DFT results

MgLa$_{14}$Bi (space group P4/mmm, #123), neutral La self-interstitial, cell size N$_{atoms}$ = 32 / HSE12 / density of states within about 0.4 eV of the Fermi level 0.946 states/eV per atom
A15 Nb$_{3}$In, substitutional Au impurity at the In site, 12.5% Au doping / rev-vdW-DF2 / density of states within about 0.4 eV of the Fermi level 1.259 states/eV per atom